First-principles data

compound & symmetry & functional & result \\
\hline
Y12Ni5Sn & Immm & DFT (r2SCAN) & electron occupation of the 4d subshell per yttrium atom 2.1; occupied Y 4d band centre relative to E_F -1.54 eV; electron occupation of the 3d subshell per nickel atom 8.9; occupied Ni 3d band centre relative to E_F -2.05 eV; electron occupation of the 5s subshell per tin atom 1.4; occupied Sn 5s band centre relative to E_F -7.60 eV \\
monoclinic ordered ZnGa1.5Al0.5 & P2_1/m & DFT (r2SCAN) & electron occupation of the 3p subshell per aluminum atom 2.2; occupied Al 3p band centre relative to E_F -4.52 eV \\
tetragonal HfZrAgAu & P4mm & DFT (r2SCAN) & electron occupation of the 5d subshell per gold atom 9.5; occupied Au 5d band centre relative to E_F -5.28 eV \\
HfTiTa2B4 & Pmm2 & DFT (r2SCAN) & electron occupation of the 5d subshell per hafnium atom 3.0; occupied Hf 5d band centre relative to E_F -2.49 eV; electron occupation of the 3d subshell per titanium atom 2.8; occupied Ti 3d band centre relative to E_F -1.68 eV; electron occupation of the 5d subshell per tantalum atom 3.9; occupied Ta 5d band centre relative to E_F -3.08 eV \\
BaWN3 & P21/c & DFT (r2SCAN) & electron occupation of the 5p subshell per barium atom 6.0; DOS-weighted average of E − E_VBM over occupied Ba 5p states -12.52 eV; electron occupation of the 5d subshell per tungsten atom 3.7; DOS-weighted average of E − E_VBM over occupied W 5d states -4.24 eV; electron occupation of the 2p subshell per nitrogen atom 4.0; DOS-weighted average of E − E_VBM over occupied N 2p states -3.45 eV \\
orthorhombic Sr2Pd3AsP2 & Immm & DFT (r2SCAN) & electron occupation of the 4d subshell per palladium atom 9.3; occupied Pd 4d band centre relative to E_F -3.13 eV; electron occupation of the 4s subshell per arsenic atom 1.7; occupied As 4s band centre relative to E_F -11.33 eV; electron occupation of the 4p subshell per arsenic atom 4.0; occupied As 4p band centre relative to E_F -3.36 eV \\
triclinic C3H14N2O11S2U & P-1 & r²SCAN+rVV10 & electron occupation of the 5f subshell per uranium atom 2.6; DOS-weighted average of E − E_VBM over occupied U 5f states -1.62 eV; electron occupation of the 2p subshell per carbon atom 3.0; DOS-weighted average of E − E_VBM over occupied C 2p states -4.15 eV; electron occupation of the 2p subshell per oxygen atom 4.8; DOS-weighted average of E − E_VBM over occupied O 2p states -2.63 eV \\
tetragonal Pt9InSn2 & P4/mmm & DFT (r2SCAN) & electron occupation of the 5s subshell per tin atom 1.4; occupied Sn 5s band centre relative to E_F -8.02 eV; electron occupation of the 5p subshell per tin atom 2.5; occupied Sn 5p band centre relative to E_F -5.31 eV \\
C14H13N3O2 & P-1 & r²SCAN+rVV10 & electron occupation of the 2p subshell per carbon atom 2.7; DOS-weighted average of E − E_VBM over occupied C 2p states -4.83 eV; electron occupation of the 1s subshell per hydrogen atom 0.7; DOS-weighted average of E − E_VBM over occupied H 1s states -5.35 eV; electron occupation of the 2p subshell per oxygen atom 4.5; DOS-weighted average of E − E_VBM over occupied O 2p states -3.59 eV \\
monoclinic Ca4PtIn & C2/c & DFT (r2SCAN) & electron occupation of the 5d subshell per platinum atom 9.4; occupied Pt 5d band centre relative to E_F -3.38 eV; electron occupation of the 5s subshell per indium atom 1.7; occupied In 5s band centre relative to E_F -5.30 eV; electron occupation of the 5p subshell per indium atom 3.7; occupied In 5p band centre relative to E_F -1.23 eV \\
Hf4AuInC2 & P-6m2 & DFT (r2SCAN) & electron occupation of the 5d subshell per hafnium atom 2.9; occupied Hf 5d band centre relative to E_F -2.89 eV; electron occupation of the 5d subshell per gold atom 9.5; occupied Au 5d band centre relative to E_F -4.86 eV; electron occupation of the 5s subshell per indium atom 1.1; occupied In 5s band centre relative to E_F -5.48 eV \\
orthorhombic ordered LaSe0.2S0.8 & Immm & r²SCAN+rVV10 & electron occupation of the 5d subshell per lanthanum atom 2.1; electron occupation of the 4f subshell per lanthanum atom 0.2; occupied La 4f band centre relative to E_F -2.40 eV; electron occupation of the 4p subshell per selenium atom 4.4; occupied Se 4p band centre relative to E_F -4.45 eV; electron occupation of the 3p subshell per sulfur atom 4.5 \\
BaSr2Au2 & P4/mbm & DFT (r2SCAN) & electron occupation of the 5p subshell per barium atom 6.0; occupied Ba 5p band centre relative to E_F -14.27 eV; electron occupation of the 5d subshell per gold atom 9.9; occupied Au 5d band centre relative to E_F -4.61 eV \\
rhombohedral SrHfBi2 & R-3m & r²SCAN+rVV10 & electron occupation of the 5d subshell per hafnium atom 2.7; electron occupation of the 6s subshell per bismuth atom 1.7; occupied Bi 6s band centre relative to E_F -10.95 eV; electron occupation of the 6p subshell per bismuth atom 4.2; occupied Bi 6p band centre relative to E_F -2.45 eV \\
orthorhombic La4InSnN & Cmcm & DFT (r2SCAN) & electron occupation of the 5p subshell per indium atom 2.3; occupied In 5p band centre relative to E_F -1.00 eV; electron occupation of the 5s subshell per tin atom 1.4; occupied Sn 5s band centre relative to E_F -7.00 eV; electron occupation of the 5p subshell per tin atom 3.1; occupied Sn 5p band centre relative to E_F -1.61 eV \\
monoclinic AlNb2Te4 & P2_1/c & r²SCAN+rVV10 & electron occupation of the 3p subshell per aluminum atom 2.1; electron occupation of the 4d subshell per niobium atom 4.4; occupied Nb 4d band centre relative to E_F -2.09 eV; electron occupation of the 5s subshell per tellurium atom 1.7; occupied Te 5s band centre relative to E_F -11.10 eV; electron occupation of the 5p subshell per tellurium atom 4.2 \\
CdGa2TeO6 & C2/c & DFT (r2SCAN) & electron occupation of the 5s subshell per tellurium atom 1.5; DOS-weighted average of E − E_VBM over occupied Te 5s states -8.41 eV; electron occupation of the 5p subshell per tellurium atom 1.8; DOS-weighted average of E − E_VBM over occupied Te 5p states -4.58 eV; electron occupation of the 2p subshell per oxygen atom 5.0; DOS-weighted average of E − E_VBM over occupied O 2p states -2.75 eV \\
monoclinic Sr7Re4O19 & C2/m & DFT (r2SCAN) & electron occupation of the 5d subshell per rhenium atom 4.1; DOS-weighted average of E − E_VBM over occupied Re 5d states -6.40 eV; electron occupation of the 2p subshell per oxygen atom 5.0; DOS-weighted average of E − E_VBM over occupied O 2p states -4.68 eV \\
C16H18Br2N2Zn & P21/m & r²SCAN+rVV10 & electron occupation of the 2p subshell per carbon atom 2.8; DOS-weighted average of E − E_VBM over occupied C 2p states -4.70 eV; electron occupation of the 4p subshell per bromine atom 5.7; DOS-weighted average of E − E_VBM over occupied Br 4p states -1.05 eV \\
orthorhombic La2Pt3Ga5 & Ibam & DFT (r2SCAN) & electron occupation of the 4s subshell per gallium atom 1.1; occupied Ga 4s band centre relative to E_F -6.73 eV; electron occupation of the 4p subshell per gallium atom 2.1; occupied Ga 4p band centre relative to E_F -3.27 eV \\
triclinic KAg2HfCl8 & P-1 & r²SCAN+rVV10 & electron occupation of the 3p subshell per potassium atom 6.0; occupied K 3p band centre relative to E_F -12.20 eV; electron occupation of the 4d subshell per silver atom 9.7; occupied Ag 4d band centre relative to E_F -2.43 eV; electron occupation of the 5d subshell per hafnium atom 2.4; electron occupation of the 3p subshell per chlorine atom 5.5 \\
KFePdF6 & P312 & r²SCAN+U & electron occupation of the 3p subshell per potassium atom 6.0; DOS-weighted average of E − E_VBM over occupied K 3p states -10.78 eV; electron occupation of the 3d subshell per iron atom 5.5; DOS-weighted average of E − E_VBM over occupied Fe 3d states -6.26 eV; electron occupation of the 4d subshell per palladium atom 8.3; DOS-weighted average of E − E_VBM over occupied Pd 4d states -1.44 eV \\
cubic InSn2Bi & Fm-3m & r²SCAN+rVV10 & electron occupation of the 5s subshell per indium atom 1.5; occupied In 5s band centre relative to E_F -4.60 eV; electron occupation of the 5p subshell per indium atom 1.7; occupied In 5p band centre relative to E_F -4.00 eV; electron occupation of the 5s subshell per tin atom 1.7; occupied Sn 5s band centre relative to E_F -6.54 eV \\
tetragonal TiNiGe2 & P4/nmm & DFT (r2SCAN) & electron occupation of the 4p subshell per germanium atom 2.9; occupied Ge 4p band centre relative to E_F -3.73 eV \\
trigonal Ba3Ca2Mg2Au4 & P-3m1 & DFT (r2SCAN) & electron occupation of the 5p subshell per barium atom 6.0; occupied Ba 5p band centre relative to E_F -14.25 eV; electron occupation of the 5d subshell per gold atom 9.9; occupied Au 5d band centre relative to E_F -4.84 eV \\
triclinic AgAuBr2F3 & P-1 & DFT (r2SCAN) & electron occupation of the 2p subshell per fluorine atom 5.6; DOS-weighted average of E − E_VBM over occupied F 2p states -3.18 eV \\
monoclinic K3LaU2Se6 & C2/m & r²SCAN+rVV10 & electron occupation of the 5f subshell per uranium atom 3.2; DOS-weighted average of E − E_VBM over occupied U 5f states -0.29 eV; electron occupation of the 4p subshell per selenium atom 4.8; DOS-weighted average of E − E_VBM over occupied Se 4p states -3.25 eV \\
fluorite-type PtGa2 & - & DFT (r2SCAN) & electron occupation of the 5d subshell per platinum atom 8.9; occupied Pt 5d band centre relative to E_F -4.04 eV; electron occupation of the 4s subshell per gallium atom 1.1; occupied Ga 4s band centre relative to E_F -6.86 eV; electron occupation of the 4p subshell per gallium atom 2.0; occupied Ga 4p band centre relative to E_F -4.05 eV \\
trigonal Fr2NpF6 & P-3m1 & r²SCAN+U & electron occupation of the 6d subshell per neptunium atom 1.2; DOS-weighted average of E − E_VBM over occupied Np 6d states -4.41 eV; electron occupation of the 5f subshell per neptunium atom 3.7; DOS-weighted average of E − E_VBM over occupied Np 5f states -0.83 eV; electron occupation of the 2p subshell per fluorine atom 5.5; DOS-weighted average of E − E_VBM over occupied F 2p states -3.54 eV \\
orthorhombic Fe3RuIr4 & Pmma & DFT (r2SCAN) & electron occupation of the 3d subshell per iron atom 6.5; occupied Fe 3d band centre relative to E_F -3.48 eV; electron occupation of the 4d subshell per ruthenium atom 7.2; occupied Ru 4d band centre relative to E_F -3.22 eV; electron occupation of the 5d subshell per iridium atom 8.0; occupied Ir 5d band centre relative to E_F -3.51 eV \\
orthorhombic TlBr & Cmcm & r²SCAN+rVV10 & electron occupation of the 6s subshell per thallium atom 1.9; DOS-weighted average of E − E_VBM over occupied Tl 6s states -3.82 eV; electron occupation of the 6p subshell per thallium atom 0.9; electron occupation of the 4p subshell per bromine atom 5.4; DOS-weighted average of E − E_VBM over occupied Br 4p states -1.83 eV \\
monoclinic IrIn3Sn & C2/m & DFT (r2SCAN) & electron occupation of the 5s subshell per tin atom 1.4; occupied Sn 5s band centre relative to E_F -7.18 eV; electron occupation of the 5p subshell per tin atom 2.4; occupied Sn 5p band centre relative to E_F -3.27 eV \\